Computed values

Calculations on cubic W<sub>4</sub>Ni<sub>2</sub>B in Fd-3m with PBE yield a net magnetic moment of 0.00 μB per atom.
Calculations on tetragonal Sr<sub>3</sub>ReCrO<sub>7</sub> in I4mm with r²SCAN yield a net magnetic moment of 0.00 μB per atom.
With LDA, we obtain for orthorhombic MnFe<sub>2</sub>Pd<sub>4</sub>Ni<sub>5</sub> in Pmm2 a net magnetic moment of 1.15 μB per atom.
With PBEsol, we obtain for trigonal Ti<sub>2</sub>MnCN<sub>2</sub> in P3m1 a net magnetic moment of 0.26 μB per atom.
Calculations on orthorhombic Co<sub>3</sub>Ag in Pmmm (biaxially strained by +1.5% in the (001) plane) with PBEsol yield a net magnetic moment of 1.26 μB per atom.
Calculations on YErV2O8 in I-4 (+3% biaxial strain in the (001) plane) with HSE06 yield a net magnetic moment of 0.25 μB per atom.
Calculations on CoRh3 in Cmmm (on the lattice of CoCu3) with PBEsol yield a net magnetic moment of 0.45 μB per atom.
Calculations on Mn5FeSn2 in Amm2 (+1.2% biaxial strain in the (010) plane) with PBE yield a net magnetic moment of 1.34 μB per atom.
Calculations on CaCuCrF6 in P-31c with PBE+U yield a net magnetic moment of 0.33 μB per atom.
Calculations on hexagonal Mn<sub>3</sub>CuIn<sub>10</sub> in P6<sub>3</sub>/mmc with PBE yield a net magnetic moment of 0.00 μB per atom.
With r²SCAN, we obtain for trigonal MnCo<sub>2</sub>Zn<sub>7</sub>O<sub>10</sub> in P3m1 a net magnetic moment of 0.25 μB per atom.
Calculations on cementite-type tricobalt carbide (-2.4% strain applied along the [100] axis) with LDA yield a net magnetic moment of 0.76 μB per atom.
With LAK, we obtain for MnPd2 in Pnma (+1.5% uniaxial strain along [001]) a net magnetic moment of 0.00 μB per atom.
Calculations on cubic VNiP in F-43m with LDA yield a net magnetic moment of 0.58 μB per atom.
With HSE06, we obtain for In2V2O3S3 in C2 (spins alternating (100) planes) a net magnetic moment of 0.00 μB per atom.
Calculations on orthorhombic Eu<sub>2</sub>Rh<sub>3</sub>Pb<sub>5</sub> in Cmc2<sub>1</sub> with PBE+U yield a net magnetic moment of 1.42 μB per atom.
Calculations on monoclinic CaCuFeF<sub>7</sub> in C2/c with r²SCAN yield a net magnetic moment of 0.00 μB per atom.
With PBE+U, we obtain for Gd2NiPtO6 in P21/c a net magnetic moment of 1.60 μB per atom.
With LDA, we obtain for orthorhombic FePt<sub>3</sub>B<sub>2</sub> in Fmm2 a net magnetic moment of 0.42 μB per atom.
With PBEsol, we obtain for NbCrPb in P-62m a net magnetic moment of 0.67 μB per atom.
Calculations on Li5Fe2Ir2O10 in C2 with r²SCAN yield a net magnetic moment of 0.01 μB per atom.
With HSE06, we obtain for spinel MnIn<sub>2</sub>O<sub>4</sub> (biaxially strained by +0.75% in the (001) plane) a net magnetic moment of 0.00 μB per atom.
Calculations on cubic cesium manganese trifluoride in Pm-3m with LDA+U yield a net magnetic moment of 0.00 μB per atom.
With PBE+U, we obtain for orthorhombic K<sub>2</sub>EuZnSb<sub>2</sub> in Pmc2<sub>1</sub> a net magnetic moment of 1.17 μB per atom.